Computed values

[GGA-PBEsol] Cd5ZnO6 in P-3m1, neutral O vacancy (site 1 of 3), 36-atom cell, from the pure elements: E_f = 2.90 eV